Computed values

According to r2SCAN, Co substituting for Al at the (211) twin boundary in θ-CuAl2 (number of solute atoms per unit GB area = 1.36 nm⁻²) (remark: may include another fault beside the boundary) has a shortest Co–Al interatomic distance of 2.42 angstrom, a shortest Co–Cu interatomic distance of 2.67 angstrom and a change in grain boundary normal expansion with respect to the clean boundary of -0.05 angstrom.